Computed values

| Compound | Symmetry | Case | Theory | Remark | Result |
|---|---|---|---|---|---|
| Ta single atom on pristine 1T-phase SnS₂ monolayer, free-standing | - | - | RPBE on r²SCAN+rVV10 geometries | the same calculation in r2SCAN+rVV10 missed its lab check; may not be converged | transition-state energy relative to the isolated atom, for passage through the sheet -4.75 eV |
| a Ga dangling bond (backed by three N) with added H near the interface of SiO2 on GaN(1-100) | - | 0.6 Å into the GaN from interface 1 | HISS | one site in one model; a lower structure may be missing; not checked against measurements | binding energy of H relative to a free H atom (positive if bound), charge state 0 before and after binding 3.43 eV; energy gain on capture of a neutral H atom from vacuum (Fermi level at the GaN conduction-band minimum, positive if exothermic) 3.43 eV |
| the reaction TaI2* + H* → TaI* + HI* on N-terminated ε-TaN(10-11) | - | - | RPBE//rev-vdW-DF2 | no saddle, and the path may rise further | maximum energy along the proposed reaction path, relative to the separately adsorbed reactants 2.55 eV |
| Ge(100)-(2×1) with OH-Ge-Ge-H dimers, all oriented the same way along the row | - | reaction O-H* + Hf(NEtMe)4 → O-Hf(NEtMe)3* + HNEtMe (first ligand exchange), A = 1.28 nm² per surface cell | HSE06-D3(BJ)//r²SCAN+rVV10 | not checked against measurements | reaction energy from separated reactants to separated products -1.78 eV; energy of reaction from isolated reactants to isolated products, at the best site identified -1.80 eV; reaction energy from separated reactants to adsorbed products, before desorption -2.34 eV; energy of desorption of the gaseous product 0.56 eV |
| reaction Ni(tmeda)Cl2* → Ni(CH3N(CH2)CH2CH2N(CH3)CH3)Cl2* + H* on Al/Ni-terminated NiAl(110) precovered with 6.1 Cl per nm² | - | 1.64 nm² cell, tmeda: tetramethylethylenediamine | harmonic transition-state theory on optB88-vdW//rev-vdW-DF2 | the same calculation in rev-vdW-DF2 missed its lab check on clean surfaces' barriers; the search may have missed a lower arrangement of the layer; the barrier may be too low, as DFT didn't follow the whole path; may be too fast, as any rise to the separated fragments isn't counted | decadic logarithm of the forward rate coefficient in s⁻¹ at 200 °C 0.8; decadic logarithm of the forward rate coefficient in s⁻¹ at 300 °C 3.0; decadic logarithm of the forward rate coefficient in s⁻¹ at 400 °C 4.6 |
| O at an interstitial site in a-InGaZnO₄ | - | at a site where it rests at charge 0 as a peroxide ion, with O bonded to Ga at 2.00 Å, Zn at 2.28 Å, and O bonded to Ga at 1.93 Å, Zn at 2.14 Å, In at 2.43 Å | HSE06 (relaxed in HSE06) | a learned potential made the glass; not checked against measurements, and a related check on crystals missed; one site in one model; includes a lasting rearrangement of the glass; a lower form of another sort isn't counted | effective U parameter (correlation energy) -1.32 eV |
| cubic indium(III) oxide | - | Alᵢ, net charge +3 per defect, number density 1 x 10^20/cm^3, scattering by free charge carriers excluded | r²SCAN + T-matrix and Boltzmann transport | this method missed its lab check on dopants that give free carriers; the defect's scattering is probably a little low | relative lowering of the 300 K lattice thermal conductivity 34 %; additional thermal resistivity at 300 K 39 m K/kW |
| LuNi₂B₂C (lutetium nickel borocarbide) | I4/mmm, no. 139 | crystal structure from r2SCAN | r²SCAN + Boltzmann transport with a constant mean free path | not checked against measurements | orbital contribution to the transverse MR ratio (3-axis avg., B·λ = 100 T·nm) 1.2 %; orbital contribution to the transverse MR ratio (3-axis avg., B·λ = 1000 T·nm) 28 %; orbital magnetoresistance with field parallel to current (average of three axes, B times mean free path = 100 T nm) 0.61 %; orbital magnetoresistance with field parallel to current (average of three axes, B times mean free path = 1000 T nm) 16 % |
| zinc-blende Si₀.₅Ge₀.₅ | F4̄3m, no. 216 | V_Si–B_Ge pair, ordered-alloy cell, N↑ − N↓ equivalent to 0 μB with defect charge +1 and 1 μB with defect charge 0 | r2SCAN meta-GGA | the carrier changes its orbital on the way; one charge would lose its carrier to a band; such barriers missed their lab check, and real ones can be far lower | Marcus-theory energy barrier to electron capture, initial charge +1 1.96 eV; E_b,p (classical, CC diagram, q = 0 before capture) 0.03 eV; nonradiative hole capture barrier in the Marcus approximation, charge state 0 before capture 0.03 eV |
| a vacancy of W in free-standing monolayer WSi2N4 | - | - | rev-vdW-DF2 | not checked against measurements | E_form (neutral, bcc W reference) 7.29 eV |
| TiSi | Pnma | free-standing 0.54 nm thick (010) film, 3 atomic layers | PBEsol on rescaled r²SCAN geometries | - | Fermi-level DOS per atom 0.389 states/(eV atom) |
| unsupported w-ZnO(112̄0) film (P6_3mc, 10 cation layers) | - | in-plane cell optimized, areas taken as A_0 (as cut), no surface passivation | r²SCAN+rVV10 | the same calculation in HSE06 missed its lab check; the k-mesh can miss a band edge | E_vac − E_VBM(bulk) averaged over both surfaces 6.25 eV |
| dicobalt hexacarbonyl tert-butylacetylene adsorbed on amorphous HfO2 with 6.7 OH per nm² | - | non-dissociative adsorption, θ = 0.42 nm⁻² | r²SCAN+rVV10 | one small patch, and a learned potential made the glass | E_def,surf 0.07 eV; adsorbate strain energy (distortion/interaction analysis) 0.08 eV; interaction energy between the deformed adsorbate and the deformed surface -1.36 eV; change in nonlocal dispersion energy on adsorption -0.83 eV |
| Bi-doped monoclinic HfO₂ (P21/c) with Bi on 6.25% of cation sites and charge-compensating vacancies on 1.56% of O sites | - | fully relaxed, single Hf₃₀Bi₂O₆₃ SQS | r²SCAN+rVV10 | not checked against measurements | Hill-averaged bulk modulus 169 GPa; Hill-averaged shear modulus 97 GPa |
| an isolated pair of neutral Cl and Bi atoms | - | lowest electronic state found, relative to the separate atoms | scalar-relativistic CCSD(T) | not checked against measurements | energy relative to the separated atoms at R = 0.4 Å 3881.0 eV; energy relative to the separated atoms at R = 0.45 Å 2769.3 eV; energy relative to the separated atoms at R = 0.5 Å 2028.1 eV; energy relative to the separated atoms at R = 0.6 Å 1166.0 eV; energy relative to the separated atoms at R = 0.7 Å 697.2 eV; energy relative to the separated atoms at R = 0.8 Å 426.8 eV |
| Ca1 In1 Pt1 | Pnma, no. 62 | structure optimized with r2SCAN, axes chosen so that c > a > b | DFT (PBEsol) | - | product of bulk resistivity and electron mean free path for current along a, with constant mean free path 18.9 ×10⁻¹⁶ Ω m²; ρλ along the b axis at constant λ 11.7 ×10⁻¹⁶ Ω m²; ρ₀λ product along c (constant mean free path approximation) 23.7 ×10⁻¹⁶ Ω m²; ρλ product (constant mean free path, from the direction-averaged conductivity) 16.6 ×10⁻¹⁶ Ω m² |